Formula & Symmetry & Functional & Bulk modulus [GPa] \\
\hline
CaLa$_2$Ga & P4/mmm, #123 & DFT-r2SCAN & 36 \\
CuW$_2$N$_3$ & P$\bar{6}$m2, #187 & DFT-r2SCAN & 300 \\